DFT results

| crystal | case | functional | nearest-neighbour Zn–Sb distance, charge state -1 [Å] | Δr(Zn) from the lattice site, q = -1 [Å] |
|---|---|---|---|---|
| GaSb-I | point defect Zn_Ga | DD-RSH-CAM | 2.62 | 0.03 |